Computed values

CoGe₂MnMo₂ in P3m1 / vdW-DF-cx / density of states N(E) averaged over approximately EF ± 0.2 eV: 0.652 states/eV per atom / near-EF spin polarization: -0.25 % / largest single-site spin moment (m_max): 2.670 μB
AgCoGe₂ in Pmn2₁ / DFT (PBEsol) / density of states N(E) averaged over approximately EF ± 0.2 eV: 0.498 states/eV per atom
TiTaSi2 in P-6m2 / revPBE / density of states N(E) averaged over approximately EF ± 0.2 eV: 0.416 states/eV per atom / mean magnitude of the group velocity on the Fermi surface: 6.636 10⁵ m/s
Co₃Fe₃Si₂ in R3m, ε_biax = -3% in the (0001) plane / WC (remark: doubtful) / density of states N(E) averaged over approximately EF ± 0.2 eV: 0.547 states/eV per atom / near-EF spin polarization: -20.68 %